Simulation summary

According to vdW-DF-cx, tetragonal AgGa₂Zr (space group P4/mmm) (remark: doubtful: it includes the strain energy of another functional's geometry) has an E_form of -0.44 eV atom⁻¹.